DFT results

Mg2FeTaN4 (P2/m, monoclinic) / PBEsol (remark: not the ground state) / atomic volume: 9.5 Å^3/atom
Ba2LaCo3O7 (P1, triclinic) / r2SCAN / maximum local spin moment: 2.490 μ_B